{"compound": "In3O3(BO3)", "space_group": "P6_3/m, No. 176", "system": "temperature: 300, carriers: electrons, doping: 19", "method": "r2SCAN meta-GGA", "ratio of the best axis's peak power factor with electrons at 300 K by AMSET to the worst axis's at that doping": 1.0, "peak figure of merit with electrons at 300 K for an assumed lattice": 0.08, "electrons' deformation potential [eV]": 6.9, "electronic permittivity, as AMSET was given it": 3.7, "static permittivity, as AMSET was given it": 10.8, "polar phonon's effective energy [meV]": 48}